{"formula": "Cs2Pt3CdTl4", "sg": "P6/mmm, hexagonal", "case": "(0001) surface plane", "xc": "r2SCAN meta-GGA", "surface energy [J/m²]": 0.01}
{"formula": "Ca2CuNiN2", "sg": "Pmmm, orthorhombic", "case": "(011) surface plane, nonmagnetic calculation", "xc": "r2SCAN meta-GGA", "surface energy [J/m²]": 1.25}
{"formula": "Lu2Hf", "sg": "C2/m, monoclinic", "case": "(001) surface plane", "xc": "r2SCAN meta-GGA", "surface energy [J/m²]": 1.35}
{"formula": "PdO2 (palladium dioxide)", "sg": "Pnnm, orthorhombic", "case": "(110) surface plane", "xc": "r2SCAN meta-GGA", "surface energy [J/m²]": 1.23}
{"formula": "Lu2Y2ON3", "sg": "P4/mmm, tetragonal", "case": "(100) surface plane", "xc": "DFT (PBE)", "surface energy [J/m²]": 1.07}
{"formula": "K2HfI6", "sg": "P-3, trigonal", "case": "(10-11) surface plane", "xc": "rev-vdW-DF2", "surface energy [J/m²]": 0.15}
{"formula": "TiNb7B8S8", "sg": "P3m1, trigonal", "case": "(0001) surface plane", "xc": "r2SCAN meta-GGA", "surface energy [J/m²]": 0.04}
{"formula": "ThBi", "sg": "Pm-3m, cubic", "case": "(110) surface plane", "xc": "DFT (PBE)", "surface energy [J/m²]": 0.66}
{"formula": "Ce(NH2)N", "sg": "P21, monoclinic", "case": "(10-1) surface plane", "xc": "r2SCAN+rVV10", "surface energy [J/m²]": 0.78}
{"formula": "Ba5Si3", "sg": "I4/mcm", "case": "(112) surface", "xc": "DFT (PBE)", "surface energy [J/m²]": 0.41}
{"formula": "beta-thorium", "case": "(321) surface plane", "xc": "r2SCAN meta-GGA", "surface energy [J/m²]": 1.03}
{"formula": "Li2BaGe", "sg": "Pmmn", "case": "(101) surface", "xc": "DFT (PBE)", "surface energy [J/m²]": 0.44}
{"formula": "YScAg2", "sg": "Fm-3m, cubic", "case": "(100) surface plane", "xc": "DFT (PBE)", "surface energy [J/m²]": 1.21}
{"formula": "WGe2 (tungsten digermanide)", "sg": "I4/mmm, tetragonal", "case": "(001) surface plane", "xc": "r2SCAN+rVV10", "surface energy [J/m²]": 1.98}
{"formula": "Nd2MgN2Se", "sg": "P63/mmc", "case": "(10-12) surface", "xc": "r2SCAN meta-GGA", "surface energy [J/m²]": 0.78}
{"formula": "SrAl2H2", "sg": "P-3m1, trigonal", "case": "(10-11) surface plane", "xc": "r2SCAN+rVV10", "surface energy [J/m²]": 0.97}
{"formula": "CrB-type calcium monosilicide", "sg": "Cmcm, orthorhombic", "case": "(010) surface plane", "xc": "r2SCAN meta-GGA", "surface energy [J/m²]": 0.55}
{"formula": "CdSe (cadmium selenide)", "sg": "Fm-3m, cubic", "case": "(311) surface plane", "xc": "r2SCAN meta-GGA", "surface energy [J/m²]": 0.38}
{"formula": "AcThB2C2", "sg": "P-1, triclinic", "case": "(12-1) surface plane", "xc": "r2SCAN meta-GGA", "surface energy [J/m²]": 0.88}
{"formula": "NiS2 (nickel disulfide)", "sg": "P-3m1, trigonal", "case": "(0001) surface plane, nonmagnetic calculation", "xc": "r2SCAN meta-GGA", "surface energy [J/m²]": 0.04}
{"formula": "CsCl-type VTc", "case": "(210) surface plane", "xc": "DFT (PBE)", "surface energy [J/m²]": 3.26}
{"formula": "CaB2C2", "sg": "I4/mcm, tetragonal", "case": "(103) surface plane", "xc": "r2SCAN+rVV10", "surface energy [J/m²]": 1.69}
{"formula": "BaUO4 (barium uranate)", "sg": "R-3m, rhombohedral", "case": "(01-12) surface plane", "xc": "r2SCAN+rVV10", "surface energy [J/m²]": 0.64}
{"formula": "ThCu2Si2", "sg": "I4/mmm, tetragonal", "case": "(112) surface plane", "xc": "r2SCAN meta-GGA", "surface energy [J/m²]": 1.50}
{"formula": "ZnGa7Te8", "sg": "R3m, rhombohedral", "case": "(0001) surface plane", "xc": "r2SCAN meta-GGA", "surface energy [J/m²]": 0.05}
{"formula": "MgAu8", "sg": "P-62m, hexagonal", "case": "(11-20) surface plane", "xc": "r2SCAN meta-GGA", "surface energy [J/m²]": 0.86}
{"formula": "beta-Ge3N4", "sg": "P63/m", "case": "(10-10) surface", "xc": "r2SCAN+rVV10", "remark": "may be polar", "surface energy [J/m²]": 1.94}
{"formula": "C49 hafnium disilicide", "sg": "Cmcm, orthorhombic", "case": "(001) surface plane", "xc": "DFT (PBE)", "surface energy [J/m²]": 1.43}
{"formula": "Nd4HfTi3O14", "sg": "R-3m", "case": "(10-14) surface", "xc": "r2SCAN meta-GGA", "surface energy [J/m²]": 1.24}
{"formula": "LaNiC2 (lanthanum nickel carbide)", "sg": "Amm2, orthorhombic", "case": "(111) surface plane, nonmagnetic calculation", "xc": "r2SCAN meta-GGA", "surface energy [J/m²]": 1.16}
{"formula": "IrPtSi", "sg": "Pnma, orthorhombic", "case": "(210) surface plane", "xc": "r2SCAN meta-GGA", "surface energy [J/m²]": 2.31}
{"formula": "MgIBr", "sg": "P-3m1, trigonal", "case": "(10-12) surface plane", "xc": "r2SCAN+rVV10", "surface energy [J/m²]": 0.24}